Q: What does r2SCAN meta-GGA give for the (110) surface of Zr5Rh2In4 (space group Pbam)?
A: The surface energy is 1.68 J/m².